a freestanding (001)-oriented ZrO2 thin film 6 cation layers thick, cut from the ferroelectric orthorhombic Pca2_1 phase (polar axis c, with 4 H2O taken up on each face and 1 × (H⁺ taken off on the positive face and H⁺ added on the negative face) per 27 Å² cell) was studied in one-shot HSE06 on r²SCAN+rVV10 orbitals and geometries (remark: not checked against measurements; rough, as the bare film leaves this phase), where its total adsorption energy E_ads of H2O per cell, referenced to the clean film (negative = exothermic) equals -7.219 eV.